Computed values

| compound | symmetry | method | remark | ΔH_mix relative to AlBN2 (Pmc21) and AlBP2 (Pmc21) [meV per atom] |
|---|---|---|---|---|
| AlBPN | Pmc21 | SCAN | doubtful: it includes the strain energy of another functional's geometry | 139.4 |
| Al2B2PN3 | Pm | DFT (PBEsol) | - | 367.5 |